{"formula": "Sc₆Se₅S", "sg": "No. 12", "xc": "r²SCAN", "γ (most stable face and termination) [J/m²]": 0.59}
{"formula": "ordered ZrSn₀.₂₅Si₁.₇₅", "sg": "No. 2", "xc": "r²SCAN", "γ (most stable face and termination) [J/m²]": 0.96, "work function of the most stable termination of the lowest-energy surface [eV]": 4.60}
{"formula": "Ta₅Ru₃", "sg": "No. 65", "xc": "r²SCAN", "γ (most stable face and termination) [J/m²]": 2.42, "work function of the most stable termination of the lowest-energy surface [eV]": 4.59}
{"formula": "lanthanum hexaboride", "sg": "No. 221", "xc": "r2SCAN+rVV10", "γ (most stable face and termination) [J/m²]": 1.86, "work function of the most stable termination of the lowest-energy surface [eV]": 3.89}
{"formula": "Hf2Ta2Al3", "sg": "P6/mmm", "xc": "r²SCAN", "γ (most stable face and termination) [J/m²]": 1.81, "work function of the most stable termination of the lowest-energy surface [eV]": 4.55}
{"formula": "Gd₅MgAl₄", "sg": "No. 123", "xc": "r²SCAN", "γ (most stable face and termination) [J/m²]": 0.84, "work function of the most stable termination of the lowest-energy surface [eV]": 3.23}
{"formula": "Sc₂Se", "sg": "No. 62", "xc": "r²SCAN", "γ (most stable face and termination) [J/m²]": 0.79}
{"formula": "Heusler Pd₂MnAl", "xc": "r²SCAN", "γ (most stable face and termination) [J/m²]": 1.42, "work function of the most stable termination of the lowest-energy surface [eV]": 4.56}
{"formula": "Sc₆Mg₂O", "sg": "No. 225", "xc": "r²SCAN", "γ (most stable face and termination) [J/m²]": 1.05, "work function of the most stable termination of the lowest-energy surface [eV]": 3.77}
{"formula": "Ti4CO", "sg": "R-3m", "xc": "r²SCAN", "γ (most stable face and termination) [J/m²]": 1.37, "work function of the most stable termination of the lowest-energy surface [eV]": 3.75}
{"formula": "Sc₄SnO", "sg": "No. 15", "xc": "r²SCAN", "γ (most stable face and termination) [J/m²]": 1.15, "work function of the most stable termination of the lowest-energy surface [eV]": 3.81}
{"formula": "SrLaCu₄", "sg": "No. 47", "xc": "r²SCAN", "γ (most stable face and termination) [J/m²]": 0.59, "work function of the most stable termination of the lowest-energy surface [eV]": 2.52}